First-principles data

DD-PBE0 on HSE06 geometries run on α-Al2O3 (R-3c), C on O's site next to Si on Al's site, charge 0, spin 1/2, about C1 symmetry, nucleus: Al with 5 O at 1.87 to 2.05 Å and 1 C at 2.04 Å, 2.04 Å from the atom with the most spin finished: quadrupole coupling constant C_Q(²⁷Al) = -6.17 MHz, ∫(ρ↑ − ρ↓) dV over the atom's Voronoi cell = 0.038 electrons
DD-PBE0 on HSE06 geometries run on AlN, germanium–hydrogen defect pair (Ge_Al–H_i), charge -1, spin 1/2, about Cs symmetry, nucleus: Al with 4 N at 1.85 to 1.90 Å, 3.18 Å from the atom with the most spin (remark: this charge is never the stable one) finished: quadrupole coupling constant C_Q(²⁷Al) = -3.93 MHz, ∫(ρ↑ − ρ↓) dV over the atom's Voronoi cell = 0.000 electrons